{"formula": "hydroxylated m-HfO2(-111) with 2.3 terminal OH, 2.3 bridging OH and 2.3 H2O per nm²", "case": "surface Hf atom (bonded to 6 O, and to Cl of the adsorbate; 2.0 Å below the adsorbate-free surface's top heavy atom) beside intact adsorbed SiMe3Cl, coverage 0.76 per nm²", "xc": "PBEsol ΔSCF on r2SCAN+rVV10 geometries", "remark": "its lab check passed, but had no case like this; less sure for a transition metal in a compound", "ΔEB(Hf 4f7/2) relative to the substrate line [eV]": 0.30}
{"formula": "reaction AlH(N(CH3)2)2* → AlH(N(CH3)2)* + N(CH3)2* on Al-terminated Ni2Al3(10-11)", "xc": "rev-vdW-DF2", "remark": "this method missed its lab check", "activation energy from the adsorbed reactant [eV]": 0.73, "saddle-point energy with respect to the gaseous reactant [eV]": -2.49}
{"formula": "Ir(111)-p(2×2)-O with 0.25 ML O in fcc hollow sites", "case": "reaction RuCp2 → C10H9Ru* + H* (dissociative adsorption), 1.02 nm² cell", "xc": "r2SCAN+rVV10", "remark": "this method missed its lab check on barriers; a higher saddle may lie on the way; the saddle covers only a later part of the step; the saddle covers only part of the step", "reverse barrier [eV]": 0.05}
{"formula": "gas-phase ligand exchange Rh(acac)(cod) + AlH(CH3)2 → RhH(cod) + Al(acac)(CH3)2", "case": "acac: acetylacetonate, cod: 1,5-cyclooctadiene", "xc": "ωB97M-V on a saddle from the learned potential OrbMol-v2", "remark": "not checked against measurements; DFT didn't confirm this saddle", "transition-state energy without ZPE or thermal corrections vs. the free reactants (singlet route, step 2 of 2) [kJ mol⁻¹]": -128.2}